Simulation summary

According to r2SCAN, Ag₃GeO₄ (No. 218) has a magnetic moment of 0.1 Bohr magnetons per atom. According to r2SCAN, Ca₅ScS₆ (No. 164) has a rigidity modulus of 47 GPa and an E of 115 GPa.